First-principles data

Within r2SCAN meta-GGA, tantalum-site sodium (NaTa) in melt-quenched amorphous Ta28.57O71.43 (mean over sites) (remark: the same calculation in HSE06 failed its lab check; a learned potential made the glass) is found to have a transition level ε(-3/-2) measured from the VBM of 1.55 eV, a transition level ε(-4/-3) measured from the VBM of 0.98 eV and a transition level ε(-4/-2) measured from the VBM of 1.27 eV.

Silicon-site molybdenum (MoSi) in melt-quenched amorphous Si36.36N18.18O45.45 (mean over sites) was studied in HSE06 hybrid DFT (remark: this method failed its lab check in oxides; a learned potential made the glass; HSE06 spreads holes too much in silica; often metastable), where its transition level ε(+1/+2) measured from the VBM equals -0.22 eV and its transition level ε(+1/+2) measured down from the CBM equals 5.67 eV.

Within HSE06 hybrid DFT, silicon-site zinc (ZnSi) in melt-quenched amorphous Si42.86N57.14 (at.%) (mean over sites) (remark: this method failed its lab check in oxides; a learned potential made the glass; the carrier often lies away from the defect) is found to have a transition level ε(-1/0) measured from the VBM of 0.87 eV, a transition level ε(-1/0) measured down from the CBM of 3.34 eV, a transition level ε(-2/0) measured from the VBM of 0.97 eV and a transition level ε(-2/0) measured down from the CBM of 3.24 eV.

Within HSE06 hybrid DFT, zirconium-site strontium (SrZr) in melt-quenched amorphous Zr33.33O66.67 (mean over sites) (remark: this method failed its lab check; a learned potential made the glass; the carrier often lies away from the defect) is found to have a transition level ε(-2/-1) measured from the VBM of 1.30 eV and a transition level ε(-2/-1) measured down from the CBM of 3.91 eV.

Within r2SCAN meta-GGA, interstitial N in amorphous InGaZnO4 (mean over sites) (remark: the same calculation in HSE06 failed its lab check; a learned potential made the glass) is found to have a transition level ε(0/+1) measured from the VBM of 1.02 eV, a transition level ε(-1/0) measured from the VBM of 1.48 eV, a transition level ε(-2/-1) measured from the VBM of 2.58 eV, a transition level ε(-3/-2) measured from the VBM of 1.94 eV, a transition level ε(-1/+1) measured from the VBM of 1.25 eV and a transition level ε(-3/-1) measured from the VBM of 2.26 eV.

Within r2SCAN meta-GGA, hafnium-site tin (SnHf) in melt-quenched amorphous Hf33.33O66.67 (mean over sites) (remark: the same calculation in HSE06 failed its lab check; a learned potential made the glass) is found to have a transition level ε(0/+1) measured from the VBM of 0.23 eV, a transition level ε(-1/0) measured from the VBM of 3.59 eV, a transition level ε(-2/-1) measured from the VBM of 2.36 eV and a transition level ε(-2/0) measured from the VBM of 2.98 eV.

Zr on Ti's site in amorphous TiO2 (mean over sites) was studied in HSE06 hybrid DFT (remark: this method failed its lab check; a learned potential made the glass; the carrier often lies away from the defect), where its transition level ε(-1/0) measured from the VBM equals 3.55 eV and its transition level ε(-1/0) measured down from the CBM equals 0.69 eV.

Within r2SCAN meta-GGA, a chlorine interstitial (Cl_i) in melt-quenched amorphous Sn33.33O66.67 (mean over sites) (remark: the same calculation in HSE06 failed its lab check; a learned potential made the glass) is found to have a transition level ε(0/+1) measured from the VBM of 1.40 eV, a transition level ε(-1/0) measured from the VBM of 0.97 eV and a transition level ε(-1/+1) measured from the VBM of 1.19 eV.